Computed values

[rev-vdW-DF2] reaction Sc(Me-amd)3(g) + 3 AlH3(N(CH3)3)(g) → Al3Sc(s) + 3 N(CH3)3(g) + 3 CH3CHNCH3(g) + 3 HCN(g) + 6 H2(g), Me-amd: N,N'-dimethylacetamidinate (remark: this method missed its lab check, putting depositions too far uphill): Gibbs reaction energy at 200 °C, all gases at 1 bar each = 0.15 eV
[optB88-vdW//rev-vdW-DF2] reaction 3 AlH3(N(CH3)3)(g) + 1/2 [Cu(Me-amd)]2(g) → CuAl2(s) + AlH2(Me-amd)(g) + 3 N(CH3)3(g) + 7/2 H2(g), Me-amd: N,N'-dimethylacetamidinate (remark: this method missed its lab check, putting depositions too far uphill): Gibbs reaction energy at 200 °C, all gases at 1 bar each = -3.77 eV, Gibbs reaction energy at 300 °C, all gases at 1 bar each = -4.28 eV, Gibbs reaction energy at 400 °C, all gases at 1 bar each = -4.80 eV
[RPBE//rev-vdW-DF2] reaction 5 NiAl(s) + Ni(PF3)4(g) → 4 AlF3(s) + 3 Ni2P(s) + AlP(s) (remark: this method missed its lab check, putting depositions too far uphill): Gibbs reaction energy at 200 °C, all gases at 1 bar each = -12.79 eV, Gibbs reaction energy at 300 °C, all gases at 1 bar each = -12.46 eV, Gibbs reaction energy at 400 °C, all gases at 1 bar each = -12.13 eV
[rev-vdW-DF2] reaction 1/2 [RhCl(CO)2]2(g) + 1/2 chd(g) → Rh(s) + 1/2 C6H6(g) + 2 CO(g) + HCl(g), chd: 1,3-cyclohexadiene (remark: this method missed its lab check, putting depositions too far uphill): Gibbs reaction energy at 200 °C, all gases at 1 bar each = -0.27 eV, Gibbs reaction energy at 300 °C, all gases at 1 bar each = -0.60 eV
[rev-vdW-DF2] the reaction 2 RuH2(PF3)4(g) + 3 SiHCl3(g) + H2(g) → Ru2Si3(s) + 8 PF3(g) + 9 HCl(g) (remark: this method missed its lab check, putting depositions too far uphill): Gibbs reaction energy at 200 °C, all gases at 1 bar each = -0.46 eV